{"formula": "bare Al(111)", "case": "ordered monolayer of the alkyne C12H5F17 (R-C≡CH → RCC* + ½ H2, R = 1H,1H,2H,2H-perfluorodecyl), 2.9 molecules per nm², 1 per cell", "xc": "BEEF-vdW on rev-vdW-DF2 geometries", "remark": "not checked against measurements; a thicker slab binds a little more weakly", "per-molecule reaction energy ΔEr (from the uncoated surface and gaseous reactant, ΔEr < 0 favorable) [eV]": -1.15}
{"formula": "amorphous Ga-Zn oxide (Ga:Zn = 1:5)", "case": "Zn atom (with a share of the trapped electrons; neighbours O at 1.98, 2.04 and 2.09 Å; nearest metal Zn at 2.44 Å; 2.46 Å from the defect) at interstitial H (charge -1; as a hydroxyl; nearest metals Zn at 2.4 Å, Zn at 2.5 Å, Zn at 2.5 Å, Zn at 2.8 Å and Zn at 3.1 Å)", "xc": "r²SCAN ΔSCF", "remark": "not checked against measurements; a learned potential made the glass; it may ionize in a larger cell; metals trap two of the electrons, and in HSE06 such forms are almost never as stable as charge +1; without the cell's charged background, about 0.2 eV higher per unit of positive charge", "core-electron binding energy shift ΔCEBE of Zn 2p from the Zn mean in the defect-free film [eV]": -0.52}
{"formula": "Si0.5Ge0.5(100) 2×1 with a single F bonded to each dimer atom", "case": "etch step F(g) → F (on its neighbour Si), with the surface's Si-Si parted (the first reaction of F• near the Ge-Si back bond of (*Ge)(*Si)(*SiF)GeF), near the site: one Si atom starts bonded to Si at 2.34, Si at 2.37, Si at 2.37, Ge at 2.40 Å, 1.22 nm² cell", "xc": "rev-vdW-DF2//r²SCAN+rVV10", "remark": "r2SCAN+rVV10 missed its lab check on barriers; a barrierless path may exist; a lower path may exist; another bond may react more easily; one random arrangement of the alloy; semilocal DFT tends to lower or remove radicals' barriers; the etchant has already bound at the start; the saddle covers only part of the step; the saddle may be that of another motion", "energy barrier for the back reaction [eV]": 0.40}
{"formula": "(101) surface of α-cristobalite SiO2 with 4.9 Q³ silanols/nm²", "case": "band of the C-C stretch of CH3 bonded to C (mixed with the Si-O stretch of O bonded to C and Si; O-C stretch of CH2 bonded to C and O; one mode per cell) at the reacting site after the step O-H* + SiMe3(OEt) → O-SiMe2(OEt)* + CH4, 1.6 nm² cell", "xc": "PBEsol", "remark": "not checked against measurements; the product may have lower forms", "absolute IR intensity A per cell (E-field perpendicular to the surface) [km/mol]": 50}
{"formula": "clean θ-phase TaN(0001) surface with tantalum termination", "case": "etch step SF6(g) → 3 F (each on 1 Ta) + SF3 (near the surface, with no covalent bond to it), where the SF3 is held as a cation (SF6 breaking its S-F bond), 0.89 nm² cell", "xc": "rev-vdW-DF2//r²SCAN+rVV10", "remark": "not checked against measurements; its electronic state is in doubt; the surface is metastable, as it has a lower form", "adsorption energy of the unreacted molecule (negative = exothermic) [eV]": -0.16, "energy of the product relative to the separated reactants [eV]": -5.32}
{"formula": "the reactant complex of the gas-phase abstraction Ru(CH3)Cp(CO)2 + Cl → Ru(CH2)Cp(CO)2 + HCl", "case": "doublet", "xc": "ωB97X-D3(BJ)", "C–H distance (bond broken in the reaction) [Å]": 1.10, "C-H MBO (bond broken on reaction)": 0.95, "chlorine–hydrogen distance for the bond that the reaction forms [Å]": 2.75, "Mayer bond order of the Cl–H bond formed in the reaction": 0.00}
{"formula": "non-crystalline Ga-Zn oxide of metal composition Ga:Zn = 2:1", "case": "Ga atom (bonded to 4 O; 3.36 Å from the defect) at an O vacancy holding one H (charge +1; as H on metal; the missing O was bonded to 2 Ga and 1 Zn; nearest metals Ga at 2.1 Å, Zn at 2.4 Å, Ga at 2.5 Å, Ga at 2.6 Å and Zn at 3.2 Å)", "xc": "r2SCAN", "remark": "such values missed their lab check; a learned potential made the glass", "⁷¹Ga QCC (C_Q) [MHz]": -14.1, "electric-field-gradient (EFG) asymmetry η": 0.53}
{"formula": "Re", "sg": "P63/mmc", "case": "free-standing 1.9 nm thick (10-11) film, 18 atomic layers, both faces Re-terminated and cut 0.35 Å above the next layer, 300 K, current along [1-210], by projection on atomic spheres", "xc": "r2SCAN", "fraction of the ballistic conductance carried by layer 7 from the top [%]": 4.4, "fraction of the ballistic conductance carried by layer 8 from the top [%]": 4.6, "fraction of the ballistic conductance carried by layer 9 from the top [%]": 5.0}
{"formula": "t-phase ZrO2 (space group P42/nmc) with 6.25 cation% Ca and 6.25 cation% Mo", "case": "stress-free, one quasi-random Zr28Ca2Mo2O64 cell", "xc": "r2SCAN", "remark": "the same calculation in r2SCAN+rVV10 missed its lab check", "energy referenced to the polar Pca21 structure [meV per formula unit]": -19.7}
{"formula": "non-crystalline In-Zn oxide of metal composition In:Zn = 2:1", "case": "Zn atom (bonded to 3 O at 1.89 to 1.94 Å), defect-free, quenched sample 3", "xc": "r²SCAN with semicore states", "remark": "such values missed their lab check; a learned potential made the glass", "⁶⁷Zn quadrupolar coupling constant C_Q [MHz]": 53.1}
{"formula": "alpha-Al2O3", "sg": "R-3c", "case": "Hf on Al's site next to Zn on Al's site, charge +1, spin 1/2, about C1 symmetry, nucleus: O with 4 Al at 1.86 to 1.99 Å, 2.4 Å from the atom with the most spin", "xc": "PBEsol on HSE06 geometries", "remark": "HSE06, which gave the structure, may spread the hole too far", "Fermi contact hyperfine coupling a_iso of ¹⁷O [MHz]": -6.87, "anisotropic ¹⁷O hyperfine coupling constant b (A∥ = a + 2b) [MHz]": -12.0, "e²qQ/h for ¹⁷O [MHz]": 2.42, "site spin magnetisation (Voronoi-cell integration) [electrons]": 0.074}
{"formula": "amorphous InGaZnO4 cooled from the melt at 3 K/ps", "case": "O atom (neighbours Zn at 1.96 Å (which has 4 O), Zn at 2.02 Å (4 O), Zn at 2.09 Å (4 O), In at 2.20 Å (6 O)), defect-free, quenched sample 7, 1 eV broadening, energy scale calibrated to ZnO's measured peak", "xc": "r²SCAN with half a core hole", "remark": "not checked against measurements; a learned potential made the glass", "maximum cross-section σ_max of the 1st of 4 O K-edge absorption peaks [Mb]": 1.39, "O K-edge XAS intensity at the top of peak 2 of 4 (as a cross section) [Mb]": 1.03, "O K-edge NEXAFS cross section at the 3rd of 4 maxima [Mb]": 0.88, "oxygen K-edge X-ray absorption cross section at peak 4 of 4 [Mb]": 0.45}